Compound, Space group, Case, Theory, Remark, Result
wurtzite ZnO, P63mc, "Li on Zn's site next to Na on Zn's site, charge -1, spin 1/2, about C1 symmetry, nucleus: Na with 4 O at 2.15 to 2.28 Å, part of the defect, 2.28 Å from the atom with the most spin", r2SCAN on HSE06 geometries, -, ²³Na NQCC 2.89 MHz; spin density integrated over the atom's Voronoi cell 0.006 electrons
MgO, Fm-3m, "Na on Mg's site next to a vacancy of Mg, charge -1, spin 1, about C2v symmetry, nucleus: Na with 6 O at 2.21 to 2.25 Å, part of the defect, 2.25 Å from the atom with the most spin", DD-PBE0 on HSE06 geometries, -, ²³Na NQCC -2.42 MHz; spin density integrated over the atom's Voronoi cell 0.000 electrons
alpha-quartz SiO2, P3221, "Al on Si's site next to interstitial Na, charge +1, spin 1/2, about C1 symmetry, nucleus: Na with 6 O at 2.18 to 2.55 Å, part of the defect, 3.45 Å from the atom with the most spin", HSE, "HSE06, which gave the structure, may spread the hole too far", ²³Na NQCC -5.46 MHz; nuclear quadrupole coupling asymmetry η 0.56; spin density integrated over the atom's Voronoi cell 0.000 electrons